Simulation summary

| crystal | symmetry | method | result | measured |
|---|---|---|---|---|
| orthorhombic NaO<sub>8</sub>W<sub>3</sub> | Amm2 | DFT-r2SCAN | density 7.95 g/cm³; energy above competing phases 60 meV/atom; cohesive energy 6.20 eV/atom; states at Fermi level 0.23 per eV per atom | - |
| tetragonal Rh<sub>2</sub>ThZn | P4/mmm | DFT-PBEsol | density 12.11 g/cm³; energy above competing phases 4 meV/atom; states at Fermi level 0.26 per eV per atom | - |
| orthorhombic AgCu<sub>2</sub>O<sub>12</sub>Sr<sub>2</sub>V<sub>3</sub> | Fddd | r2SCAN+U | density 4.92 g/cm³; energy above competing phases 35 meV/atom | - |
| orthorhombic Cd<sub>2</sub>I<sub>6</sub>Zn | Ccce | DFT-r2SCAN | density 4.66 g/cm³; energy above competing phases 3 meV/atom; cohesive energy 1.96 eV/atom | - |
| tetragonal Al<sub>7</sub>Ir<sub>8</sub>Mg | P4/mmm | DFT-r2SCAN | density 13.45 g/cm³; energy above competing phases -5 meV/atom; cohesive energy 6.25 eV/atom; states at Fermi level 0.10 per eV per atom | - |
| rhombohedral As<sub>2</sub>C<sub>2</sub>LaTh<sub>3</sub> | R-3m | DFT-PBEsol | density 9.23 g/cm³; energy above competing phases 73 meV/atom; states at Fermi level 0.27 per eV per atom | - |
| tetragonal Ge<sub>3</sub>Mo<sub>5</sub> | I4/mcm | DFT-r2SCAN | density 9.64 g/cm³; energy above competing phases 47 meV/atom; cohesive energy 5.08 eV/atom; states at Fermi level 0.53 per eV per atom | - |
| La4InO3 | P63/mmc | DFT-r2SCAN | density 7.08 g/cm³; energy above competing phases 154 meV/atom; cohesive energy 5.69 eV/atom; states at Fermi level 0.42 per eV per atom | - |
| Y2Sc3Se5 | R-3m | DFT-r2SCAN | density 5.38 g/cm³; energy above competing phases 22 meV/atom; cohesive energy 5.18 eV/atom; states at Fermi level 0.53 per eV per atom | - |
| monoclinic Cu<sub>2</sub>Se<sub>3</sub>Si | Cc | DFT-r2SCAN | density 5.25 g/cm³; energy above competing phases 19 meV/atom; cohesive energy 3.69 eV/atom | density = 5.237 g/cm³ (β, monoclinic, X-ray density) |
| TlSe-type GaInTe<sub>2</sub> | - | DFT-r2SCAN | density 5.91 g/cm³ | - |
| Tm₂NiGe₆ | No. 64 | DFT-r2SCAN | density 8.37 g/cm³; energy above competing phases -27 meV/atom; states at Fermi level 0.20 per eV per atom | - |
| rhombohedral AlGaO<sub>3</sub> | R3c | DFT-r2SCAN | density 5.32 g/cm³; energy above competing phases 15 meV/atom; cohesive energy 5.67 eV/atom | - |
| Bi2O2Te | I4/mmm | r2SCAN+rVV10 | density 9.58 g/cm³; energy above competing phases -32 meV/atom; cohesive energy 3.68 eV/atom | - |
| chalcopyrite GaInSb<sub>2</sub> | - | r2SCAN+rVV10 | density 5.66 g/cm³; energy above competing phases 5 meV/atom; cohesive energy 3.02 eV/atom | - |
| rhombohedral GaO<sub>6</sub>Sc<sub>3</sub> | R-3 | DFT-r2SCAN | density 4.39 g/cm³; energy above competing phases 11 meV/atom; cohesive energy 6.60 eV/atom | - |